Calculated properties

formula, case, theory, remark, result
bare Ru(0001) surface, "surface Ru atom (bonded to 9 Ru, and to Ga of the adsorbate; level with the adsorbate-free surface's top heavy atom; one of 3 alike) beside the adsorbed product of the step GaMe3 → GaMe2* + Me*, coverage 0.99 per nm²", PBEsol ΔSCF on r²SCAN+rVV10 geometries, "its lab check passed, but had no case like this; the product may have lower forms", "binding energy of the Ru 3d5/2 photoemission line (zero at the Fermi level, calibrated using one measured line) 279.69 eV; EB(Ru 3d5/2) − EB(substrate Ru 3d5/2) -0.31 eV"
pristine RuAl(110), "surface Ru atom (bonded to H, 6 Al and 4 Ru, and to C of the adsorbate; 0.1 Å above the adsorbate-free surface's top heavy atom; one of 3 alike) beside reacted (benzene)(1,3-cyclohexadiene)ruthenium (split into C12H13Ru (on Al and Ru) and H (on Ru)), coverage 1.00 per nm²", PBEsol ΔSCF on r²SCAN+rVV10 geometries, "its lab check passed, but had no case like this; its calibration, in a metal, may not carry over; other products may be lower", "binding energy of the Ru 3d5/2 photoemission line (zero at the Fermi level, calibrated using one measured line) 279.03 eV"